DFT results

HSEsol run on PtPdSi (platinum palladium silicide) (Pm) finished: density of states within about 0.4 eV of the Fermi level = 0.163 states/eV per atom
BEEF-vdW run on SnPt3Se8 (tin platinum selenide) (P2/m), Se_Pt^{0} (site 3 of 3), 24-atom cell, from the pure elements (remark: doubtful: it includes the strain energy of another functional's geometry) finished: formation energy = 1.74 eV
r²SCAN run on Ta-Mn-Ga compound TaMn2Ga (P4/mmm), Sc_Ta, 1 in 8 finished: density of states within about 0.4 eV of the Fermi level = 0.653 states/eV per atom, spin polarisation near the Fermi level = -5.00 %, net spin moment of the cell = 28.11 μB, largest spin moment on one atom = 2.332 μB
PBEsol run on Au4Ag (I4/mmm), Li substituting for Ag, 1 in 5 finished: density of states within about 0.4 eV of the Fermi level = 0.249 states/eV per atom
PBEsol run on Ge3Ga2Si31 (Fmm2), far pair (remark: doubtful) finished: interaction energy of the pair (negative for attraction) = 0.059 eV
PBEsol+DMFT run on Ir-Co-Ga compound IrCoGa2 (Fm-3m), Pd_Ir, 1 in 8 finished: largest lasting moment of a d shell in the paramagnet = 0.392 μB, largest instantaneous moment of a d shell = 1.417 μB
r²SCAN run on BaSr2Fe2Si4O14 (C2) finished: volume = 12.8 Å³/atom
r2SCAN+rVV10 run on NaMgCuF6 (sodium magnesium copper fluoride) (P312), (11-20)-oriented surface, 10.3 Å film (remark: doubtful: the run may have ended in a false, metastable or unconverged electronic or spin state) finished: ionization energy = 8.68 eV
r²SCAN run on Hf-Co-Ga compound HfCo2Ga (P6_3/mmc), Ga_i^{0}, 32-atom cell (remark: doubtful: the cells may be in different spin or electronic states, so their differences needn't come from the stated change) finished: density of states within about 0.4 eV of the Fermi level = 0.573 states/eV per atom, net spin moment of the cell = 9.548 μB
r²SCAN run on LiHfRhPb (F-43m) finished: median energy of the optical transitions = 3.263 eV
PET-MAD-S 1.6+D3(BJ) (machine-learned potential) run on HgZnCd2S4 (Amm2) finished: formation energy = -0.74 eV/atom
PBEsol run on hafnium disulfide, sheet finished: electron affinity = 5.19 eV
rev-vdW-DF2 run on Ca2NiC2 (calcium nickel carbide) (P-3m1), v_Ni^{0}, 30-atom cell finished: density of states within about 0.4 eV of the Fermi level = 0.551 states/eV per atom
rVV10 run on SrBi2O4 (C2/m), Zr substituting for Bi (site 2 of 2), 1 in 8 finished: net spin moment of the cell = 1 μB
HSE06 run on EuPdP (europium palladium phosphide) (P6_3/mmc), (11-20)-oriented surface, 8.2 Å film (remark: doubtful: the cells may be in different spin or electronic states, so their differences needn't come from the stated change) finished: net magnetic moment = 2.19 μB/atom
r²SCAN run on Ta5WAl2C4 (tantalum tungsten aluminum carbide) (P-3m1), Ta_Al^{0}, 48-atom cell finished: mean outward shift of the defect site's first shell of neighbours = 0.023 Å, largest shift of a host atom = 0.137 Å
rMS-RPBEl run on YZrP2 (yttrium zirconium phosphide) (R-3m), (10-10)-oriented surface, 6.6 Å film finished: work function = 3.57 eV
PBEsol+U run on ilmenite-type magnesium metagermanate (R-3), Co_Mg, 12.5% Co finished: net spin moment of the cell = 3 μB, largest spin moment on one atom = 2.719 μB
r²SCAN run on CaZrV2O8 (calcium zirconium vanadium oxide) (I-4m2), (100)-oriented surface, 3.5 Å film finished: electron affinity = 4.26 eV
r²SCAN run on In3Sn3Se8 (R-3m), neutral Sn-on-Se antisite (next to 2 In and 2 Sn), 28-atom cell finished: density of states within about 0.4 eV of the Fermi level = 0.171 states/eV per atom
SevenNet-l3i5 (machine-learned potential) run on Pt4Co (I4/m) finished: volume = 14.9 Å³/atom
PET-OMat-S (machine-learned potential) run on Co-Ni-Cu compound Co2Ni2Cu (P-3m1) finished: formation energy = 0.00 eV/atom
optB88-vdW run on ordered Hf0.2Zr0.8Zn (P4/mmm) finished: density of states within about 0.2 eV of the Fermi level = 0.259 states/eV per atom
PBEsol run on Ti3MoC3N (R3m) finished: elastic constant C33 = 537.4 GPa, elastic constant C44 = 222.6 GPa, Poisson's ratio (Hill average) = 0.219, longitudinal speed of sound in a polycrystal = 9.672 km/s, transverse speed of sound in a polycrystal = 5.802 km/s, elastic Debye temperature = 893.4 K